DFT results

| Crystal | Space group | System | Theory | E_strain [meV/atom] | Longitudinal stress in uniaxial tension (+) or compression (−) [GPa] |
|---|---|---|---|---|---|
| Ni₃Cu₃Sn₂ | No. 6 | -3% uniaxial strain along [100], other dimensions held | MACE-MPA-0 (machine-learned potential) | 8.078 | -6.702 |